DFT results

anatase hafnium oxide was studied in PBE, where its energy difference ΔE with respect to the fluorite structure equals -60.11 meV atom⁻¹.
Within optB88-vdW, anatase-type zirconia (remark: doubtful: it includes the strain energy of another functional's geometry) is found to have an energy difference ΔE with respect to the fluorite structure of 4.67 meV atom⁻¹.